DFT results

NiFe [P2/m] by DFT-PBE => lattice parameter a 4.392 Å, unit-cell parameter b 2.514 Å, c-axis lattice parameter 8.332 Å, crystallographic density D_x 8.392 g/cc, average nearest-neighbor distance ⟨d_NN⟩ 2.493 Å, conventional unit-cell parameter β 99.75 ° [measured: NiFe (tetrataenite, P4/mmm): density = 8.28 g/cm³]